Q: What does ωB97M-V//ωB97X-D3(BJ) give for the gas-phase dissociation SnMe2(OH)⁻ → SnMe(OH)⁻ + CH3 (remark: not checked against measurements)?
A: The dissociation energy (T = 0 K) is 2.55 eV.

Task: estimate the ωB97M-V//ωB97X-D3(BJ) result for the gas-phase dissociation InMe(iPr)⁻ → In(iPr) + CH3⁻ (remark: not checked against measurements).
Answer: dissociation energy (T = 0 K) 2.41 eV

Task: estimate the ωB97M-V//ωB97X-D3(BJ) result for the gas-phase dissociation SnMe2F2⁻ → SnMeF2 + CH3⁻ (remark: not checked against measurements).
Answer: dissociation energy (T = 0 K) 3.49 eV

Task: estimate the ωB97M-V//ωB97X-D3(BJ) result for the gas-phase dissociation CuCp(NH3)⁻ → Cu(NH3) + Cp⁻ (remark: not checked against measurements; more diffuse functions might bind the anion more).
Answer: dissociation energy (T = 0 K) 1.50 eV

Task: estimate the ωB97M-V//ωB97X-D3(BJ) result for the gas-phase dissociation MgCl(OtBu)⁺ → MgCl⁺ + OtBu (remark: not checked against measurements).
Answer: dissociation energy (T = 0 K) 2.79 eV

Task: estimate the ωB97M-V//ωB97X-D3(BJ) result for the gas-phase dissociation Nb(NtBu)(NEt2)3⁺ → Nb(NEt2)3 + NtBu⁺ (rearranged) (remark: not checked against measurements).
Answer: dissociation energy (T = 0 K) 4.88 eV

Task: estimate the ωB97M-V//ωB97X-D3(BJ) result for cleavage of free SiBr2I⁺ into SiBr2 and I with the charge retained on the I fragment (remark: not checked against measurements).
Answer: dissociation energy (T = 0 K) 4.15 eV

Q: What does ωB97M-V//ωB97X-D3(BJ) give for the gas-phase reaction Ti(SiH3)Cl3⁻ → Ti(SiH3)Cl2⁻ + Cl (remark: not checked against measurements; unsure, as CCSD(T) disagrees)?
A: The dissociation energy (T = 0 K) is 4.62 eV.

Task: estimate the ωB97M-V//ωB97X-D3(BJ) result for Sc(NH2)⁺ → Sc⁺ + NH2 (gas phase) (remark: not checked against measurements; unsure, as CCSD(T) disagrees).
Answer: dissociation energy (T = 0 K) 3.99 eV

Task: estimate the ωB97M-V//ωB97X-D3(BJ) result for the splitting of WO2(OH)⁺ in vacuum into neutral WO2 and the OH cation (remark: not checked against measurements; spin-contaminated).
Answer: dissociation energy (T = 0 K) 9.09 eV

Task: estimate the ωB97M-V//ωB97X-D3(BJ) result for the gas-phase dissociation Ni(CO)2(PF3)⁻ → Ni(CO)(PF3)⁻ + CO (remark: not checked against measurements; the double hybrid and the other functionals disagree).
Answer: dissociation energy (T = 0 K) 1.95 eV

Q: What does ωB97M-V//ωB97X-D3(BJ) give for anion dissociation (HCNH⁻ → HNC + H⁻, gas phase) (parent molecule: iminomethyl radical) (remark: not checked against measurements)?
A: The dissociation energy (T = 0 K) is 0.97 eV.